Simulation summary

formula & system & method & proportion of Mg 3s character in the extra electron's orbital in the optimised anion structure [%] & proportion of Si 3p character in the extra electron's orbital in the optimised anion structure [%] & proportion of Si 3s character in the extra electron's orbital in the optimised anion structure [%] & fraction of the relaxed anion's excess-electron orbital outside the occupied free-atom shells [%] & rms radius of the added electron's orbital at the anion equilibrium geometry [angstrom] \\
\hline
gaseous MgCp(SiH3) & name: (cyclopentadienyl)(silyl)magnesium & ωB97M-V//ωB97X-D3(BJ) & 49 & 9 & 7 & 29 & 3.0 \\